First-principles data

At the r2SCAN meta-GGA level, Ca5SiAs2 (space group Cmcm, no. 63) shows a ΔHf of -1.05 eV per atom.